Simulation summary

r2SCAN+rVV10 gives MoTcTi [Cmcm] a crystal density of 8.91 g cm⁻³, an energy above the convex hull of competing phases of -6 meV/atom, a cohesion energy of 6.27 eV atom⁻¹ and a density of states at the Fermi level of 0.44 per eV per atom.
DFT (r2SCAN) gives CInTi$_{3}$ [Cmcm] (spin polarisation off) a crystal density of 5.81 g cm⁻³, a cohesion energy of 5.42 eV atom⁻¹ and a density of states at the Fermi level of 0.721 per eV per atom.
r2SCAN+rVV10 gives Mg$_{2}$S$_{4}$SeZn$_{3}$ [I-4m2] a crystal density of 3.55 g cm⁻³, an energy above the convex hull of competing phases of 53 meV/atom and a cohesion energy of 3.55 eV atom⁻¹.
DFT (r2SCAN) gives α-AgO$_{3}$V a crystal density of 4.76 g cm⁻³, an energy above the convex hull of competing phases of 5 meV/atom and a cohesion energy of 5.06 eV atom⁻¹. Measurements on AgO3V (orthorhombic) find a density of 5200 kg/m³.
DFT-PBEsol predicts that Au$_{3}$Zr [Pmmn] has a crystal density of 15.93 g cm⁻³, an energy above the convex hull of competing phases of -24 meV/atom and a density of states at the Fermi level of 0.50 per eV per atom.
r2SCAN+rVV10 predicts that PrBeN [Cmcm] has a crystal density of 5.80 g cm⁻³, an energy above the convex hull of competing phases of 1 meV/atom and a density of states at the Fermi level of 0.27 per eV per atom.
DFT (r2SCAN) gives Ba6Ga5N [R-3c] a crystal density of 5.21 g cm⁻³, an energy above the convex hull of competing phases of -36 meV/atom, a cohesion energy of 3.17 eV atom⁻¹ and a density of states at the Fermi level of 0.55 per eV per atom. In experiments on it, the density is 5.21 g/cm³ (trigonal, calculated from X-ray cell).
DFT (r2SCAN) gives BaS$_{8}$Zr$_{4}$ [R-3m] a crystal density of 3.57 g cm⁻³, an energy above the convex hull of competing phases of -4 meV/atom, a cohesion energy of 5.69 eV atom⁻¹ and a density of states at the Fermi level of 0.38 per eV per atom.
DFT (r2SCAN) predicts that Au$_{2}$Nb$_{3}$ [I4/mmm] has a crystal density of 12.63 g cm⁻³, an energy above the convex hull of competing phases of -33 meV/atom, a cohesion energy of 5.42 eV atom⁻¹ and a density of states at the Fermi level of 0.68 per eV per atom.
DFT (r2SCAN) predicts that CuNaO [I4/mmm] has a crystal density of 3.82 g cm⁻³, an energy above the convex hull of competing phases of -50 meV/atom and a cohesion energy of 3.71 eV atom⁻¹.
DFT (r2SCAN) predicts that Ni$_{6}$Si$_{5}$Y$_{3}$ [Immm] has a crystal density of 6.20 g cm⁻³, an energy above the convex hull of competing phases of 95 meV/atom, a cohesion energy of 5.28 eV atom⁻¹ and a density of states at the Fermi level of 0.61 per eV per atom.
r2SCAN+rVV10 predicts that AlNO$_{2}$Zn$_{2}$ [Cmc2$_{1}$] has a crystal density of 5.04 g cm⁻³, an energy above the convex hull of competing phases of 21 meV/atom and a cohesion energy of 4.66 eV atom⁻¹.
rev-vdW-DF2 predicts that BiCuO2 [P21/m] has a crystal density of 7.71 g cm⁻³ and an energy above the convex hull of competing phases of 15 meV/atom.
DFT (r2SCAN) predicts that Ba$_{2}$O$_{5}$Y$_{2}$ [Pbam] has a crystal density of 5.47 g cm⁻³, an energy above the convex hull of competing phases of 51 meV/atom and a cohesion energy of 6.30 eV atom⁻¹.
DFT (r2SCAN) gives KO$_{4}$PbV [Pnma] a crystal density of 5.32 g cm⁻³, an energy above the convex hull of competing phases of -16 meV/atom and a cohesion energy of 5.05 eV atom⁻¹.
DFT (r2SCAN) predicts that Co2TaGa [Fm-3m] has a crystal density of 11.87 g cm⁻³, an energy above the convex hull of competing phases of -112 meV/atom, a cohesion energy of 5.40 eV atom⁻¹ and a density of states at the Fermi level of 0.18 per eV per atom.